First-principles data

## ordered Sn0.5Si1.5GeC [Pm], at a pressure of 5 GPa
GFN1-xTB (tight binding) results
remark: doubtful: it relaxed to a cell whose proportions differ from the given one's by over 8%
electronic DOS in a window of about ±0.2 eV centered on the Fermi energy: 0.212 states/eV per atom

## TiNbSr2O6 [P4/mmm]
DFT-PBEsol results
electronic DOS in a window of about ±0.2 eV centered on the Fermi energy: 0.206 states/eV per atom